Simulation summary

Crystal & Symmetry & Method & Change in cohesive energy on going from DFT to diffusion QMC [eV atom⁻¹] \\
\hline
tetragonal Na3PS4 & - & diffusion Monte Carlo on cohesion (with LDA's fixed nodes, against r2SCAN+rVV10) & -0.11 \\
SrB4O6F2 & P-1 & diffusion Monte Carlo on cohesion (with LDA's fixed nodes, against r2SCAN) & -0.06 \\
AsP & R3m & diffusion Monte Carlo on cohesion (with LDA's fixed nodes, against r2SCAN+rVV10) & -0.18 \\
ScHBr2 & Immm & diffusion Monte Carlo on cohesion (with LDA's fixed nodes, against r2SCAN) & 0.04 \\
triclinic hilgardite (Ca2B5O9Cl·H2O) & P1 & diffusion Monte Carlo on cohesion (with LDA's fixed nodes, against r2SCAN) & -0.05 \\
Li6O(AsO4)Cl & F-43m & diffusion Monte Carlo on cohesion (with LDA's fixed nodes, against r2SCAN) & 0.07 \\
K4Al3Si3O12Cl & P-43n & diffusion Monte Carlo on cohesion (with LDA's fixed nodes, against r2SCAN) & 0.00 \\
8H-SiC & - & diffusion Monte Carlo on cohesion (with LDA's fixed nodes, against r2SCAN) & 0.06 \\
lithium strontium chloride Li2SrCl4 & I-4 & diffusion Monte Carlo on cohesion (with LDA's fixed nodes, against r2SCAN) & 0.06 \\
Ca2H3I & P-3m1 & diffusion Monte Carlo on cohesion (with LDA's fixed nodes, against r2SCAN+rVV10) & -0.15 \\
Ba(ClO3)2·H2O & C2/c & diffusion Monte Carlo on cohesion (with LDA's fixed nodes, against r2SCAN) & -0.14 \\
barium strontium oxide Ba5SrO6 & C2/m & diffusion Monte Carlo on cohesion (with LDA's fixed nodes, against r2SCAN) & -0.08 \\
Na3SbTe3 & P213 & diffusion Monte Carlo on cohesion (with LDA's fixed nodes, against r2SCAN) & 0.08 \\
rocksalt CaO & Fm-3m & diffusion Monte Carlo on cohesion (with LDA's fixed nodes, against r2SCAN) & -0.19 \\
Ca4SeS3 & Pm-3m & diffusion Monte Carlo on cohesion (with LDA's fixed nodes, against r2SCAN) & -0.17 \\
C4P2F12 & P-1 & diffusion Monte Carlo on cohesion (with LDA's fixed nodes, against r2SCAN+rVV10) & -0.07 \\
ordered BeTe0.5Se0.5 & R3m & diffusion Monte Carlo on cohesion (with LDA's fixed nodes, against r2SCAN) & -0.12 \\
SbHPOCl3F6 & Pnma & diffusion Monte Carlo on cohesion (with LDA's fixed nodes, against r2SCAN+rVV10) & -0.13 \\
BaAl2O(BO3)2 & R32 & diffusion Monte Carlo on cohesion (with LDA's fixed nodes, against r2SCAN) & -0.05 \\
calcium phosphide Ca3P4 & Fdd2 & diffusion Monte Carlo on cohesion (with LDA's fixed nodes, against r2SCAN+rVV10) & -0.41 \\
stibioclaudetite (SbAsO3) & - & diffusion Monte Carlo on cohesion (with LDA's fixed nodes, against r2SCAN+rVV10) & -0.19 \\
AlSiTe & R-3m & diffusion Monte Carlo on cohesion (with LDA's fixed nodes, against r2SCAN+rVV10) & -0.09 \\
barium strontium aluminum oxide BaSrAl4O8 & Imm2 & diffusion Monte Carlo on cohesion (with LDA's fixed nodes, against r2SCAN) & -0.03 \\
As2TeSe2 & C2/m & diffusion Monte Carlo on cohesion (with LDA's fixed nodes, against r2SCAN+rVV10) & -0.23 \\